Ba2GaSnAs (space group P21/m, no. 11); DFT (PBEsol); frequency of the lowest Γ-point optical mode (negative values denote imaginary frequencies): 40.75 cm-1
Pt4SSe5Te2 (space group P3m1, no. 156), I atom occupying a Te lattice site (site 1 of 2), site fraction 1/6; r2SCAN+D3(BJ); substitution energy: 0.62 eV